Calculated properties

PET-OMat-S (machine-learned potential) predicts that Fe2AlSe2 (space group I4/mmm) has an atomic volume of 17.7 Å3/atom.

r²SCAN gives Sc2Ni9Ga (space group P4/mmm) (+1.2% biaxial strain in the (001) plane) (remark: doubtful) an atomic volume of 12.1 Å3/atom.

GGA-PBEsol gives ordered Sn₀.₇₅Ge₀.₂₅Te (space group P2/c, No. 13) an atomic volume of 29.5 Å3/atom.

PET-OMat-S (machine-learned potential) gives MgCdZnSe₃ (space group P6₃mc, No. 186) (pressure: 1.5 GPa) an atomic volume of 26.0 Å3/atom.

r²SCAN predicts that MgAg₂SnSe₄ (space group I-4, No. 82) has an atomic volume of 27.4 Å3/atom.

r²SCAN gives Sc₇Ni₂Te₂ (space group Imm2, No. 44) an atomic volume of 21.5 Å3/atom.

GGA-PBEsol gives CoAuCu₄Sn₆ (space group P-3m1, No. 164) an atomic volume of 18.5 Å3/atom.

PET-MAD-S 1.6 (machine-learned potential) gives AuGaCl₄ (space group I-4, No. 82) (remark: doubtful: it relaxed to a cell whose proportions differ from the given one's by over 8%) an atomic volume of 28.3 Å3/atom.

r²SCAN gives Mg₃HfTi₂Ag₆ (space group Cmmm, No. 65) (+1% axial strain in the [100] direction) an atomic volume of 18.0 Å3/atom.

HSEsol gives TiSn2 (space group Fddd) an atomic volume of 21.5 Å3/atom.

PET-MAD-S 1.6 (machine-learned potential) gives PdPbI₆ (space group R-3m, No. 166) (+1.5% equibiaxial strain in (0001)) an atomic volume of 41.7 Å3/atom.

r²SCAN gives Hf2ZrPd4Ge2Si2 (space group Immm) an atomic volume of 16.3 Å3/atom.